First-principles data

Ba2NiP [R3m]
functional: r2SCAN+rVV10
per-atom electron population of the occupied Ba(5p) states: 6.0
EF-referenced center of mass of the occupied Ba 5p partial DOS: -14.09 eV
per-atom electron population of the occupied Ni(3d) states: 9.0
EF-referenced center of mass of the occupied Ni 3d partial DOS: -1.65 eV
per-atom electron population of the occupied P(3p) states: 4.6
EF-referenced center of mass of the occupied P 3p partial DOS: -3.20 eV

Hf2Al3Si2 [C2/m]
functional: r²SCAN
per-atom electron population of the occupied Hf(5d) states: 3.4
EF-referenced center of mass of the occupied Hf 5d partial DOS: -3.07 eV
per-atom electron population of the occupied Al(3p) states: 2.1
EF-referenced center of mass of the occupied Al 3p partial DOS: -4.85 eV
per-atom electron population of the occupied Si(3p) states: 2.9
EF-referenced center of mass of the occupied Si 3p partial DOS: -4.78 eV

Au4Zn4Sn [I4/m]
functional: r²SCAN
per-atom electron population of the occupied Au(5d) states: 9.8
EF-referenced center of mass of the occupied Au 5d partial DOS: -4.88 eV
per-atom electron population of the occupied Zn(3d) states: 10
EF-referenced center of mass of the occupied Zn 3d partial DOS: -7.85 eV
per-atom electron population of the occupied Sn(5s) states: 1.9
EF-referenced center of mass of the occupied Sn 5s partial DOS: -6.89 eV

CoIn2Se4 [I-42m]
functional: r2SCAN+rVV10
per-atom electron population of the occupied Co(3d) states: 7.4
VBM-referenced center of mass of the occupied Co 3d partial DOS: -2.21 eV
per-atom electron population of the occupied In(5s) states: 1.0
VBM-referenced center of mass of the occupied In 5s partial DOS: -5.94 eV
per-atom electron population of the occupied In(5p) states: 1.6
per-atom electron population of the occupied Se(4p) states: 4.6

SrB2Se6 [Cmce]
functional: r2SCAN+rVV10
per-atom electron population of the occupied B(2p) states: 2.3
per-atom electron population of the occupied Se(4p) states: 4.3
VBM-referenced center of mass of the occupied Se 4p partial DOS: -3.09 eV

Rb6NbP4 [P6_3mc]
functional: r2SCAN+rVV10
per-atom electron population of the occupied Rb(4p) states: 6.0
EF-referenced center of mass of the occupied Rb 4p partial DOS: -11.77 eV
per-atom electron population of the occupied Nb(4d) states: 4.1
per-atom electron population of the occupied P(3p) states: 4.3
EF-referenced center of mass of the occupied P 3p partial DOS: -1.16 eV

MnIn2SbO8 [Cmmm]
functional: r2SCAN+U
per-atom electron population of the occupied Mn(3d) states: 4.7
EF-referenced center of mass of the occupied Mn 3d partial DOS: -3.99 eV
per-atom electron population of the occupied In(5s) states: 0.5
EF-referenced center of mass of the occupied In 5s partial DOS: -5.04 eV
per-atom electron population of the occupied In(5p) states: 0.7
EF-referenced center of mass of the occupied In 5p partial DOS: -3.39 eV

PaNbMoO6 [P-31c]
functional: r2SCAN+U
per-atom electron population of the occupied Pa(6d) states: 1.5
VBM-referenced center of mass of the occupied Pa 6d partial DOS: -6.18 eV
per-atom electron population of the occupied Pa(5f) states: 1.6
VBM-referenced center of mass of the occupied Pa 5f partial DOS: -4.16 eV
per-atom electron population of the occupied Nb(4d) states: 2.7
VBM-referenced center of mass of the occupied Nb 4d partial DOS: -5.27 eV

K3TlCu2F9 [C2]
functional: r2SCAN+U
per-atom electron population of the occupied K(3p) states: 6.0
VBM-referenced center of mass of the occupied K 3p partial DOS: -12.45 eV
per-atom electron population of the occupied Tl(6s) states: 1.2
VBM-referenced center of mass of the occupied Tl 6s partial DOS: -4.03 eV
per-atom electron population of the occupied Tl(6p) states: 0.5
VBM-referenced center of mass of the occupied Tl 6p partial DOS: -4.61 eV

CaY2Rh3 [P4/mmm]
functional: r²SCAN
per-atom electron population of the occupied Y(4d) states: 2.0
EF-referenced center of mass of the occupied Y 4d partial DOS: -2.36 eV
per-atom electron population of the occupied Rh(4d) states: 8.6
EF-referenced center of mass of the occupied Rh 4d partial DOS: -2.09 eV

Ti6IrGa [Pm-3]
functional: r²SCAN
per-atom electron population of the occupied Ga(4p) states: 2.8
EF-referenced center of mass of the occupied Ga 4p partial DOS: -2.63 eV

CaLa3Zn2 [P4/mmm]
functional: r²SCAN
per-atom electron population of the occupied La(5d) states: 2.7
EF-referenced center of mass of the occupied La 5d partial DOS: -1.28 eV
per-atom electron population of the occupied La(4f) states: 0.1
EF-referenced center of mass of the occupied La 4f partial DOS: -0.91 eV
per-atom electron population of the occupied Zn(3d) states: 9.9
EF-referenced center of mass of the occupied Zn 3d partial DOS: -7.14 eV

GaSnO2F [P4mm]
functional: r²SCAN
per-atom electron population of the occupied Sn(5p) states: 1.1
VBM-referenced center of mass of the occupied Sn 5p partial DOS: -3.12 eV
per-atom electron population of the occupied O(2p) states: 5.0
VBM-referenced center of mass of the occupied O 2p partial DOS: -3.91 eV
per-atom electron population of the occupied F(2p) states: 5.6
VBM-referenced center of mass of the occupied F 2p partial DOS: -5.10 eV

Cs2MnAuBr6 [I4/mmm]
functional: r2SCAN+U+rVV10
per-atom electron population of the occupied Br(4p) states: 5.6
VBM-referenced center of mass of the occupied Br 4p partial DOS: -2.23 eV

Pd5SnBi [P4/mmm]
functional: r²SCAN
per-atom electron population of the occupied Bi(6s) states: 1.7
EF-referenced center of mass of the occupied Bi 6s partial DOS: -11.70 eV
per-atom electron population of the occupied Bi(6p) states: 3.2
EF-referenced center of mass of the occupied Bi 6p partial DOS: -3.77 eV

Sc4BiAsTe2 [P2/m]
functional: r²SCAN
per-atom electron population of the occupied As(4s) states: 1.6
EF-referenced center of mass of the occupied As 4s partial DOS: -11.54 eV
per-atom electron population of the occupied As(4p) states: 4.1
EF-referenced center of mass of the occupied As 4p partial DOS: -3.48 eV
per-atom electron population of the occupied Te(5s) states: 1.7
EF-referenced center of mass of the occupied Te 5s partial DOS: -12.47 eV